crystal & functional & result \\
\hline
SnF₃(100)/PbSe(100) junction & r2SCAN+rVV10 & work of separation 0.248 J/m²; shortest distance across 2.66 Å; interface dipole 0.128 eV \\
I41/a BaMoO4(001) on Pm-3m BaSnO3(100) & r2SCAN+rVV10 & work of separation 1.15 J/m²; shortest distance across 2.24 Å; interface dipole -1.04 eV \\
Ta₂C(0001)/Ru₄Si₃(001) junction & r2SCAN+rVV10 & work of separation 5.21 J/m²; shortest distance across 2.56 Å; contact potential 0.503 eV \\
SiSe₂(010)/InP(110) junction, coincidence cell 2 & r2SCAN+rVV10 & work of separation 0.179 J/m²; shortest distance across 3.37 Å; interface dipole -0.247 eV \\